Simulation summary

With r2SCAN+rVV10, we obtain for the aluminum (111) surface with a quarter of its top-layer atoms replaced by ruthenium (remark: the added element's arrangement is assumed) a d-band center ε_d (top-layer Ru, vs. E_F) of -1.17 eV.